Computed values

compound  space group  case  functional  remark  result
ZrTi$_4$N$_5$  Immm, no. 71  (001) face, 22.8 Å film  r2SCAN meta-GGA  -  mean distance to the closest neighbouring atom 2.094 Å; slab thickness d between the centres of the outermost atoms 21.34 Å; smallest interatomic separation 1.986 Å
HfSnO4  Cmmm  (100) surface, 6.8 Å film  GGA-PBE  -  mean distance to the closest neighbouring atom 2.016 Å; slab thickness d between the centres of the outermost atoms 6.344 Å; smallest interatomic separation 1.960 Å
CrFeBr$_6$  R3, no. 146  atomically thin sheet, 1 layer  rev-vdW-DF2  not the ground state  mean distance to the closest neighbouring atom 2.508 Å; thickness t measured between outermost atomic centres 2.910 Å; a 6.370 Å
ThCr2Si2-type LaCo2P2  I4/mmm  (101) surface, 7.1 Å film  GGA-PBEsol  -  mean distance to the closest neighbouring atom 2.313 Å; slab thickness d between the centres of the outermost atoms 5.984 Å; smallest interatomic separation 2.116 Å
NbSiC$_2$  P6$_3$mc, no. 186  (11$\bar{2}$0) face, 6.4 Å film  GGA-PBEsol  -  mean distance to the closest neighbouring atom 1.878 Å; slab thickness d between the centres of the outermost atoms 4.642 Å; smallest interatomic separation 1.781 Å
MnZnS2  P3m1  (11-20) surface, 7.7 Å film  r2SCAN meta-GGA  not the ground state  mean distance to the closest neighbouring atom 2.307 Å; slab thickness d between the centres of the outermost atoms 6.207 Å; smallest interatomic separation 2.244 Å
RuAs4  P21/c  (010) surface, 7.6 Å film  r2SCAN meta-GGA  -  mean distance to the closest neighbouring atom 2.424 Å; slab thickness d between the centres of the outermost atoms 7.052 Å; smallest interatomic separation 2.349 Å
Sc$_2$S$_3$  C2/m, no. 12  (010) face, 5.5 Å film  GGA-PBEsol  -  mean distance to the closest neighbouring atom 2.462 Å; slab thickness d between the centres of the outermost atoms 3.617 Å; smallest interatomic separation 2.425 Å